At the DFT-PBE level, a (010) slab of MnP-type CrP in #62 (film thickness 9.1 Å) (remark: doubtful: it includes the strain energy of another functional's geometry) shows a γ_surf of 2.10 J m⁻². According to DFT-PBE, the (11-20) surface of Ga3PAsSb in P3m1 (8.1 Å film) (remark: doubtful: it includes the strain energy of another functional's geometry) has a γ_surf of 0.48 J m⁻². At the RPBE level, a (0001) slab of corundum-type In2O3 (film thickness 7.4 Å) (remark: doubtful: it includes the strain energy of another functional's geometry) shows a γ_surf of 1.04 J m⁻². At the MACE-MPA-0 (machine-learned potential) level, the (001) surface of MoCr2Si6 in C222 (6.4 Å film) shows a γ_surf of 1.72 J m⁻². At the EAM (force field) level, the (10-10) surface of WCu5 in P6322 (11.6 Å film) shows a γ_surf of 2.05 J m⁻². According to DFT-PBE, a (100) slab of W3Ge2Si4 in #12 (film thickness 5.9 Å) (remark: doubtful: it includes the strain energy of another functional's geometry) has a γ_surf of 2.24 J m⁻². At the DFT-PBEsol level, a (010) slab of ordered Zr1.5Ti0.5N in #38 (film thickness 11.5 Å) (remark: doubtful: it includes the strain energy of another functional's geometry) shows a γ_surf of 2.48 J m⁻². According to PET-OMat-S (machine-learned potential), a (110) slab of InP (film thickness 8.3 Å) has a γ_surf of 0.57 J m⁻². Experiment gives the (110) surface of InP (F-43m) a surface energy of 0.86 J/m² (single crystal, (110) face, indentation bend fracture). According to DFT-PBE, a (11-20) slab of ordered SnS0.2Se0.8 in #166 (film thickness 6.3 Å) (remark: doubtful: it includes the strain energy of another functional's geometry) has a γ_surf of 0.41 J m⁻². At the BLYP level, the (111) surface of NbCd3 in Pm-3m (12.2 Å film) (remark: doubtful: it includes the strain energy of another functional's geometry) shows a γ_surf of 1.01 J m⁻². At the PET-OMat-S (machine-learned potential) level, a (11-20) slab of TiNiSi4 in #166 (film thickness 5.5 Å) shows a γ_surf of 1.44 J m⁻². According to EAM (force field), the (001) surface of AgCu6 in C2/m (5.7 Å film) has a γ_surf of 1.65 J m⁻². At the DFT-PBEsol level, the (10-10) surface of w-BN in P63mc (13.2 Å film) shows a γ_surf of 2.30 J m⁻². At the MACE-MPA-0 (machine-learned potential) level, a (010) slab of PtNiGeSi in #11 (film thickness 7.1 Å) shows a γ_surf of 1.32 J m⁻². At the EAM (force field) level, the (111) surface of Au in Fm-3m (7.0 Å film) shows a γ_surf of 1.17 J m⁻². Measurements on Au (Fm-3m) find a mean surface energy of 1.35 J/m². At the MACE-MPA-0+D3(BJ) (machine-learned potential) level, a (001) slab of orthorhombic perovskite LaScO3 (film thickness 8.5 Å) shows a γ_surf of 1.47 J m⁻². According to DFT (LDA), the (110) surface of ZrAlC2 in P4/mmm (6.8 Å film) has a γ_surf of 1.41 J m⁻². At the WC level, a (111) slab of Pd (film thickness 4.5 Å) (remark: doubtful: it includes the strain energy of another functional's geometry) shows a γ_surf of 1.67 J m⁻². When Pd (fcc, Fm-3m) is measured, the mean surface energy is 2.1 J/m². At the DFT-PBEsol level, a (100) slab of PdNiGe2 in #31 (film thickness 3.5 Å) shows a γ_surf of 1.31 J m⁻². According to PET-OMat-S (machine-learned potential), a (110) slab of VAu4 in #87 (film thickness 13.6 Å) has a γ_surf of 1.07 J m⁻². At the TPSS level, a (001) slab of rock-salt BaSe (film thickness 13.1 Å) (remark: doubtful: it includes the strain energy of another functional's geometry) shows a γ_surf of 0.26 J m⁻². According to DFT-r2SCAN, the (010) surface of HfTiSi4 in Amm2 (5.4 Å film) (remark: doubtful: it includes the strain energy of another functional's geometry) has a γ_surf of 2.14 J m⁻². At the DFT-PBE level, a (110) slab of VB in #225 (film thickness 7.6 Å) shows a γ_surf of 3.89 J m⁻². At the DFT-PBEsol level, a (110) slab of Ti in #225 (film thickness 10.0 Å) shows a γ_surf of 2.07 J m⁻². Experiment gives Ti (P63/mmc) a mean surface energy of 1.7 J/m².